Simulation summary

## densified amorphous SiO2, one CH4 molecule, at one cell's bottleneck, in a ring of 9 Si and 9 O atoms, centred 2.17 Å from the nearest atom of the undisturbed glass, closest contact H to O 2.05 Å
rev-vdW-DF2 on r2SCAN+rVV10 geometries results
remark: not checked against measurements; the glass is a bond-switching model
E_a for permeation (highest transition state on the easiest route through the glass vs. the free gas): 2.69 eV
diffusion activation energy E_D (maximum along the most favourable pathway through the glass, measured from the most stable site): 2.46 eV